ωB97M-V/C-PCM//B3LYP-D4 with no outer waters predicts that [Bi(C2H8NO)(OH)(H2O)5]³⁺(aq) + C2H7NO(aq) ⇌ [Bi(C2H6NO)(C2H8NO)(H2O)4]³⁺(aq) + 2 H2O (ligand, in any protonation state: ethanolamine) (remark: the same calculation in ωB97M-V/SMD missed its lab check) has a binding constant expressed as log10 K at 25 °C of 11.1.
PBE0-D3(BJ)/SMD//B3LYP-D4 with 12 explicit outer waters predicts that [Sn(C2H9N2)(OH)(H2O)2]²⁺ + C2H8N2 = [Sn(C2H8N2)(C2H9N2)(OH)]²⁺ + 2 H2O (aqueous) (ligand, in any protonation state: ethylenediamine) (remark: the same calculation in ωB97M-V/SMD missed its lab check; the method's mean absolute error on like measurements is 3.3 log units; a structure keeps a stray imaginary mode) has a binding constant expressed as log10 K at 25 °C of 7.3.
r2SCAN-D4/SMD//B3LYP-D4 with 12 explicit outer waters predicts that the reaction of [Mn(C2H3N3)(H2O)5]²⁺ with C2H3N3 in water to give [Mn(C2H3N3)2(H2O)4]²⁺ and H2O (ligand, in any protonation state: 1,2,4-triazole) (remark: the same calculation in ωB97M-V/SMD missed its lab check; the method's mean absolute error on like measurements is 2.9 log units) has a binding constant expressed as log10 K at 25 °C of 0.2.
DLPNO-CCSD(T)/CBS//B3LYP-D4 plus ωB97M-V/SMD solvation with no outer waters gives the aqueous equilibrium [Rh(H2O)6]³⁺ + C2H8N2 ⇌ [Rh(C2H8N2)(H2O)4]³⁺ + 2 H2O (ligand, in any protonation state: ethylenediamine) (remark: the same calculation in ωB97M-V/SMD missed its lab check; the method's mean absolute error on like measurements is 9.5 log units) a binding constant expressed as log10 K at 25 °C of 36.5.
ωB97M-V/SMD//B3LYP-D4 with no outer waters predicts that the aqueous equilibrium [Ce(H2O)8]³⁺ + CO3²⁻ ⇌ [Ce(CO3)(H2O)7]⁺ + H2O (ligand, in any protonation state: carbonate) (remark: this method missed its lab check; the method's mean absolute error on like measurements is 9.3 log units) has a binding constant expressed as log10 K at 25 °C of 18.4 and a standard reaction Gibbs energy at 25 °C of -104.8 kJ mol⁻¹.
ωB97M-V/SMD//B3LYP-D4 with no outer waters gives the aqueous equilibrium [Rh(H2O)6]³⁺ + C2H3N3 ⇌ [Rh(C2H3N3)(H2O)5]³⁺ + H2O (ligand, in any protonation state: 1,2,4-triazole) (remark: this method missed its lab check; the method's mean absolute error on like measurements is 9.3 log units) a binding constant expressed as log10 K at 25 °C of 10.2 and a standard reaction Gibbs energy at 25 °C of -58.2 kJ mol⁻¹.